Simulation summary

compound	space group	case	theory	calculated Eg^dir [eV]
ordered Mg₀.₇₅Zn₀.₂₅O	P4/mmm	-	PBE0	5.715
Si₂GeO₆	C222	+2% biaxial strain in the (001) plane	HSE06@PBE	6.764
ordered SnSe₁.₂₅S₀.₇₅	Cm	-0.5% uniaxial strain along [100]	PBE+D3	0.426
ordered AlSe₀.₅S₀.₅	-	2D sheet, +2% biaxial strain in its plane	GGA-PBEsol	2.519